[vdW-DF2] chromium bromide (CrBr3), two-dimensional (2D) nanosheet: max. atomic spin moment ms = 2.858 Bohr magnetons
[r2SCAN meta-GGA] YScGeSiO7 in P1, #1: electron effective mass m* = 0.53 m_e
[PET-OMat-S (machine-learned potential)] magnesium iron fluoride (MgFeF4) in Cmmm, #65: G_VRH = 38.35 GPa, E_VRH = 101.0 GPa
[vdW-DF-C09] Ni-In-Bi compound Ni3In2Bi2 in C2/m, #12, (001) face, 10.2 Å slab: DOS near EF (about ±0.2 eV) = 0.643 states/eV per atom
[DFT (PBE)] ordered Ta0.5Nb0.5As0.5P0.5 in Pc, #7: lowest q = 0 optical phonon frequency ν_opt (minus sign if imaginary) = 115.1 cm-1
[LAK] strontium cobalt hydride (Sr2CoH6) in Fm-3m, #225: DOS near EF (about ±0.4 eV) = 0.200 states/eV per atom
[PET-OMAD-S (machine-learned potential)] Zn2STe in P3m1, (11-20) surface, 6.1 Å film: surface energy γ = 0.3 J/m²
[DFT-LDA] tantalum titanium carbide (Ta2TiC3) in Immm, #71, (001) face, 9.3 Å slab (remark: doubtful: it includes the strain energy of another functional's geometry): surface energy γ = 4.2 J/m²